Simulation summary

formula, space group, theory, remark, result
tetragonal Zr2PdCu2, "I4/mmm, #139", PBEsol, -, volume per atom 16.0 Å^3/atom
cubic ordered W0.5Mo0.5, "Fd-3m, #227", r²SCAN, -, EPC constant λ 0.311; electron MFP at 300 K 14.89 nm
orthorhombic LiGaSTe, "I2_12_12_1, #24", r²SCAN, without LO-TO splitting, highest phonon wavenumber at q = 0 (without LO–TO splitting) 333 cm-1
rhombohedral Pb3CdS4, "R-3m, #166", PBEsol, -, calculated energy band gap 0.48 eV